## amorphous SiO2 with 4.1 OH/nm², band of the O-H stretch of OH bonded to Si (2 modes per cell) at the reacting site before the step O-H* + Si(nPr)(OMe)3 → O-Si(OMe)3* + C3H8, 1.5 nm² surface cell
rev-vdW-DF2 results
remark: one small patch, and a learned potential made the glass
average interatomic distance in the bonds that stretch: 0.970 Å

## β-Si3N4(0001) with no adsorbed species, band of the antisymmetric C-H stretch of CH3 bonded to N (the highest in wavenumber of 3 such; one mode per cell) at the reacting site after the step SiMe3(NMe2) → SiMe3* + NMe2*, 1.5 nm² surface cell
GGA-PBEsol results
remark: the product may have lower forms
average interatomic distance in the bonds that stretch: 1.098 Å

## OH-terminated Si(111) (one OH per surface Si atom), band of the O-H stretch of OH bonded to Hf and Si (2 modes per cell) at the reacting site after the step O-H* + HfCl4 → O-HfCl3* + HCl, 1.2 nm² surface cell
r2SCAN+rVV10 results
remark: an idealized termination; the product may have lower forms
average interatomic distance in the bonds that stretch: 0.970 Å
axial component of the bond's Cartesian interatomic force constant: 46.1 eV/Å²